formula & space group & case & functional & remark & result \\
\hline
RuAl2 & Fm-3m & - & DFT-r2SCAN & - & N(E) within ~0.2 eV of E_F 0.395 states/eV per atom; average Fermi velocity 7.983 10⁵ m/s \\
VMo2S5Se & P3m1 & - & vdW-DF2 & - & N(E) within ~0.2 eV of E_F 0.217 states/eV per atom; spin polarization ratio near the Fermi energy -68.16 %; maximum spin magnetic moment on a single atom 0.902 Bohr magnetons \\
Ta3W4Ru & Pmm2 & - & OFR2 & - & N(E) within ~0.2 eV of E_F 0.715 states/eV per atom \\
WTaGe2Si2 & Cm & - & DFT-PBEsol & - & N(E) within ~0.2 eV of E_F 0.248 states/eV per atom; G_Hill 155.1 GPa; Young's modulus E in the Hill approximation 366.9 GPa; polarization-averaged intraband plasma energy 4.270 eV; (ρλ)_avg over directions 17.95 10⁻¹⁶ Ω m²; ν_VRH 0.183 \\
Li2B & R-3m & in the unit cell of Mg2B & DFT-HSE06 & - & N(E) within ~0.2 eV of E_F 0.236 states/eV per atom \\
InBiO2 & P63/mmc & ε_biax = -2.4% in the (11-20) plane & r²SCAN+SOC & - & N(E) within ~0.2 eV of E_F 0.156 states/eV per atom; average in-plane normal stress (+ tensile, − compressive) -5.754 GPa \\
CoNiGeSi3 & R3m & +0.8% uniaxial strain along [0001] & DFT (LDA) & - & N(E) within ~0.2 eV of E_F 0.192 states/eV per atom \\
La2AgSi3 & P-6m2 & - & WC & - & N(E) within ~0.2 eV of E_F 0.593 states/eV per atom \\
ScNiCu & Cmcm & - & DFT-HSE06 & - & N(E) within ~0.2 eV of E_F 0.493 states/eV per atom \\
1T-SiTe2 & P-3m1 & +2% uniaxial strain along [11-20] & HISS+SOC & - & N(E) within ~0.2 eV of E_F 0.274 states/eV per atom; average Fermi velocity 4.630 10⁵ m/s \\
CaRh3SiGe & P-6m2 & - & AM05 & doubtful & N(E) within ~0.2 eV of E_F 0.306 states/eV per atom \\
LaCuGa6 & P4/mmm & - & DFT-HSE06 & - & N(E) within ~0.2 eV of E_F 0.168 states/eV per atom \\
Nb3Ag2 & I4/mmm & - & r²SCAN-L & - & N(E) within ~0.2 eV of E_F 0.698 states/eV per atom \\
CoNi2Al3 & P4/mmm & - & DFT (LDA) & - & N(E) within ~0.2 eV of E_F 0.487 states/eV per atom \\
NbSiC2 & R3m & - & DFT-PBEsol & - & N(E) within ~0.2 eV of E_F 0.468 states/eV per atom; average Fermi velocity 3.318 10⁵ m/s; G_Hill 78.80 GPa; Young's modulus E in the Hill approximation 209.1 GPa; elastic constant C11 372.4 GPa; elastic constant C12 116.6 GPa \\
Fe2Ni3Pd & P4/mmm & - & PBEsol+SOC & - & N(E) within ~0.2 eV of E_F 0.906 states/eV per atom; maximum spin magnetic moment on a single atom 2.631 Bohr magnetons; maximum on-site orbital magnetic moment (absolute value) 0.056 Bohr magnetons \\
B19 VPt & Pmma & - & OFR2 & - & N(E) within ~0.2 eV of E_F 0.969 states/eV per atom; average Fermi velocity 3.297 10⁵ m/s \\
SrMg2Ag3 & P6/mmm & - & WC & - & N(E) within ~0.2 eV of E_F 0.402 states/eV per atom \\
PtPd2 & Cmcm & [001] axis strained by -4.5%, remaining dimensions unchanged & LDA (VWN) & - & N(E) within ~0.2 eV of E_F 1.796 states/eV per atom \\
Au3Cu5 & Cmmm & at a pressure of 3 GPa & DFT-r2SCAN & - & N(E) within ~0.2 eV of E_F 0.281 states/eV per atom \\
LaPd2Pt2Ag & Imm2 & - & HSEsol & - & N(E) within ~0.2 eV of E_F 0.568 states/eV per atom \\
MoV2C2 & R-3m & - & AM05 & - & N(E) within ~0.2 eV of E_F 0.750 states/eV per atom \\
Al2B3N4Sb & Imm2 & - & DFT (LDA) & - & N(E) within ~0.2 eV of E_F 0.140 states/eV per atom \\
CaAgZnAl2 & Imm2 & in the unit cell of SrAgZnAl2 & BEEF-vdW & - & N(E) within ~0.2 eV of E_F 0.481 states/eV per atom \\